DFT results

* orthorhombic ordered CrSeI0.5Br0.5 (space group Pmm2, no. 25): r2SCAN+rVV10 local magnetic moment on I -0.03 μB
* Sc0.233Ca0.767S (space group Fm-3m, no. 225), statistically disordered mixed crystal: r²SCAN energy of mixing 44.5 meV per atom, regular solution parameter Ω 0.498 eV per shared site, mass per unit volume 2.82 g/cm^3, (V − V_Vegard)/V_Vegard -0.9 %
* LaDyO3 (space group Ia-3, no. 206), statistically disordered mixed crystal: r²SCAN average La–O bond length 2.43 Å, average Dy–O bond length 2.31 Å
* monoclinic O2Zr, defect pair of a C dopant on an O site and F in an interstitial position: HSE (remark: C_O–F_i(+4) can rearrange into a lower defect; C_O–F_i can rearrange into a lower defect; shallow levels aren't counted) highest thermodynamically stable charge state 4 e